Computed values

We ran r²SCAN with spin–orbit coupling on holes in SrAg2SiSe4 [No. 23] (remark: The undoped crystal's own electrons and holes change the coefficient by 10 μV/K or more up to 10¹⁸ per cm³ at 900 K, and the second set's often at heavier doping and lower temperature too. Those values hang on the gap, and on giving electrons and holes the same relaxation time. r2SCAN usually makes a gap too narrow. HSE06 gives these bands a gap of 0.97 eV) and found that its Seebeck coefficient at room temperature and a carrier concentration of 1e+18 cm⁻³ is 366 μV/K, its Seebeck coefficient at room temperature and a carrier concentration of 1e+19 cm⁻³ is 180 μV/K and its Seebeck coefficient at room temperature and a carrier concentration of 1e+20 cm⁻³ is 53 μV/K.
When holes in chalcopyrite ZnGeSb2 is calculated with r²SCAN with spin–orbit coupling (remark: The undoped crystal's own electrons and holes change the coefficient by 10 μV/K or more up to 10¹⁸ per cm³ at 300 K, up to 10¹⁹ at 600 K and up to 10²⁰ at 900 K, and the second set's often at heavier doping and lower temperature too. Those values, of which some even have their sign reversed, hang on the gap, and on giving electrons and holes the same relaxation time. r2SCAN usually makes a gap too narrow. HSE06 gives these bands a gap of 0.47 eV), the Seebeck coefficient at room temperature and a carrier concentration of 1e+18 cm⁻³ is 170 μV/K, the Seebeck coefficient at room temperature and a carrier concentration of 1e+19 cm⁻³ is 179 μV/K and the Seebeck coefficient at room temperature and a carrier concentration of 1e+20 cm⁻³ is 62 μV/K.
We ran r²SCAN with spin–orbit coupling on electrons in BaCuScSe3 [No. 63] (remark: The undoped crystal's own electrons and holes change the coefficient by 10 μV/K or more up to 10¹⁸ per cm³ at 900 K, and the second set's often at heavier doping and lower temperature too. Those values hang on the gap, and on giving electrons and holes the same relaxation time. r2SCAN usually makes a gap too narrow. HSE06 gives these bands a gap of 1.37 eV) and found that its Seebeck coefficient at room temperature and a carrier concentration of 1e+18 cm⁻³ is -464 μV/K, its Seebeck coefficient at room temperature and a carrier concentration of 1e+19 cm⁻³ is -270 μV/K, its Seebeck coefficient at room temperature and a carrier concentration of 1e+20 cm⁻³ is -105 μV/K and its Seebeck coefficient at room temperature and a carrier concentration of 1e+21 cm⁻³ is -31 μV/K.
When holes in chalcopyrite AgInSe2 [No. 122] is calculated with r²SCAN with spin–orbit coupling (remark: The undoped crystal's own electrons and holes change the coefficient by 10 μV/K or more up to 10¹⁸ per cm³ at 600 K and up to 10¹⁹ at 900 K, and the second set's often at heavier doping and lower temperature too. Those values, of which some even have their sign reversed, hang on the gap, and on giving electrons and holes the same relaxation time. r2SCAN usually makes a gap too narrow. HSE06 gives these bands a gap of 0.90 eV), the Seebeck coefficient at room temperature and a carrier concentration of 1e+18 cm⁻³ is 428 μV/K, the Seebeck coefficient at room temperature and a carrier concentration of 1e+19 cm⁻³ is 247 μV/K, the Seebeck coefficient at room temperature and a carrier concentration of 1e+20 cm⁻³ is 124 μV/K and the Seebeck coefficient at room temperature and a carrier concentration of 1e+21 cm⁻³ is 56 μV/K.